{"formula": "tetragonal Cu3NiCa2Sb4", "sg": "No. 115", "case": "121Sb Mössbauer spectrum", "xc": "r²SCAN", "⟨δ⟩ relative to InSb [mm/s]": 0.31}
{"formula": "monoclinic HfY3Sb4", "sg": "No. 13", "case": "121Sb Mössbauer spectrum", "xc": "r2SCAN+rVV10", "⟨δ⟩ relative to InSb [mm/s]": 1.59}
{"formula": "tetragonal AuPd3Ba2Sb4", "sg": "No. 115", "case": "121Sb Mössbauer spectrum", "xc": "r2SCAN+rVV10", "⟨δ⟩ relative to InSb [mm/s]": 0.03}
{"formula": "Na3Eu3GaSb4", "sg": "P63mc", "case": "121Sb Mössbauer spectrum", "xc": "r2SCAN+rVV10", "⟨δ⟩ relative to InSb [mm/s]": 1.13}
{"formula": "tetragonal La9CSb5O4", "sg": "No. 85", "case": "121Sb Mössbauer spectrum", "xc": "r2SCAN+rVV10", "⟨δ⟩ relative to InSb [mm/s]": 1.19}
{"formula": "CeCuSb2", "sg": "P4/nmm", "case": "121Sb Mössbauer spectrum", "xc": "r²SCAN", "⟨δ⟩ relative to InSb [mm/s]": 0.19}
{"formula": "monoclinic Sb3O4Cl", "sg": "No. 13", "case": "121Sb Mössbauer spectrum", "xc": "r²SCAN", "⟨δ⟩ relative to InSb [mm/s]": -5.10}
{"formula": "orthorhombic ZrLaSb3", "sg": "No. 57", "case": "121Sb Mössbauer spectrum", "xc": "r2SCAN+rVV10", "⟨δ⟩ relative to InSb [mm/s]": -0.11}
{"formula": "tetragonal ZrY4Sb5", "sg": "No. 87", "case": "121Sb Mössbauer spectrum", "xc": "r2SCAN+rVV10", "⟨δ⟩ relative to InSb [mm/s]": 1.50}
{"formula": "RbNa3Ag2Sb2", "sg": "Pm", "case": "121Sb Mössbauer spectrum", "xc": "r2SCAN+rVV10", "⟨δ⟩ relative to InSb [mm/s]": 0.95}
{"formula": "triclinic ordered KSbTe1.5S0.5", "sg": "No. 1", "case": "121Sb Mössbauer spectrum", "xc": "r2SCAN+rVV10", "⟨δ⟩ relative to InSb [mm/s]": -4.60}
{"formula": "orthorhombic Al2K3Sb3", "sg": "No. 63", "case": "121Sb Mössbauer spectrum", "xc": "r2SCAN+rVV10", "⟨δ⟩ relative to InSb [mm/s]": 0.61}
{"formula": "monoclinic Cd2Sb3Br", "sg": "No. 15", "case": "121Sb Mössbauer spectrum", "xc": "r2SCAN+rVV10", "⟨δ⟩ relative to InSb [mm/s]": -0.66}
{"formula": "orthorhombic SnSbO4", "sg": "No. 65", "case": "121Sb Mössbauer spectrum", "xc": "r²SCAN", "⟨δ⟩ relative to InSb [mm/s]": -1.73}
{"formula": "SrRhCuSb2", "sg": "P4/nmm", "case": "121Sb Mössbauer spectrum", "xc": "r²SCAN", "⟨δ⟩ relative to InSb [mm/s]": 1.24}
{"formula": "rhombohedral Ir3NiSb12", "sg": "No. 148", "case": "121Sb Mössbauer spectrum", "xc": "r2SCAN+rVV10", "⟨δ⟩ relative to InSb [mm/s]": -0.43}
{"formula": "Co2Sb3Te", "sg": "Pm", "case": "121Sb Mössbauer spectrum", "xc": "r²SCAN", "⟨δ⟩ relative to InSb [mm/s]": -0.40}
{"formula": "HgSb4S8", "sg": "C2/c", "case": "121Sb Mössbauer spectrum", "xc": "r2SCAN+rVV10", "⟨δ⟩ relative to InSb [mm/s]": -6.44}
{"formula": "NiIrSb6", "sg": "C2/m", "case": "121Sb Mössbauer spectrum", "xc": "r2SCAN+rVV10", "⟨δ⟩ relative to InSb [mm/s]": -0.80}
{"formula": "BaCu3Sb2", "sg": "C2/m", "case": "121Sb Mössbauer spectrum", "xc": "r²SCAN", "⟨δ⟩ relative to InSb [mm/s]": 0.88}
{"formula": "orthorhombic MnSb3", "sg": "No. 62", "case": "121Sb Mössbauer spectrum", "xc": "r²SCAN", "⟨δ⟩ relative to InSb [mm/s]": -1.40}
{"formula": "hexagonal HfY3Sb5", "sg": "No. 193", "case": "121Sb Mössbauer spectrum", "xc": "r2SCAN+rVV10", "⟨δ⟩ relative to InSb [mm/s]": 0.32}
{"formula": "tetragonal Au3MgSr2Sb4", "sg": "No. 115", "case": "121Sb Mössbauer spectrum", "xc": "r2SCAN+rVV10", "⟨δ⟩ relative to InSb [mm/s]": -0.48}
{"formula": "tetragonal InAg3Ba2Sb4", "sg": "No. 115", "case": "121Sb Mössbauer spectrum", "xc": "r2SCAN+rVV10", "⟨δ⟩ relative to InSb [mm/s]": -0.40}
{"formula": "La2Ir4GaSb3", "sg": "P-4m2", "case": "121Sb Mössbauer spectrum", "xc": "r²SCAN", "⟨δ⟩ relative to InSb [mm/s]": 2.62}
{"formula": "GdNiSb2", "sg": "P4/nmm", "case": "121Sb Mössbauer spectrum", "xc": "r²SCAN", "⟨δ⟩ relative to InSb [mm/s]": 0.21}
{"formula": "tetragonal Ag4Ba2GeSb3", "sg": "No. 115", "case": "121Sb Mössbauer spectrum", "xc": "r2SCAN+rVV10", "⟨δ⟩ relative to InSb [mm/s]": 0.57}
{"formula": "tetragonal Rh4MnCa2Sb3", "sg": "No. 115", "case": "121Sb Mössbauer spectrum", "xc": "r²SCAN", "⟨δ⟩ relative to InSb [mm/s]": 2.14}
{"formula": "tetragonal PdRhLaSb2", "sg": "No. 129", "case": "121Sb Mössbauer spectrum", "xc": "r²SCAN", "⟨δ⟩ relative to InSb [mm/s]": 1.59}
{"formula": "orthorhombic Ba3Li4Sb4", "sg": "No. 71", "case": "121Sb Mössbauer spectrum", "xc": "r2SCAN+rVV10", "⟨δ⟩ relative to InSb [mm/s]": 1.14}
{"formula": "trigonal ordered Hf0.75Ti0.25Sb0.5P0.5", "sg": "No. 156", "case": "121Sb Mössbauer spectrum", "xc": "r²SCAN", "⟨δ⟩ relative to InSb [mm/s]": 1.41}
{"formula": "Cs5Sb8", "sg": "P21/c", "case": "121Sb Mössbauer spectrum", "xc": "r2SCAN+rVV10", "⟨δ⟩ relative to InSb [mm/s]": -1.00}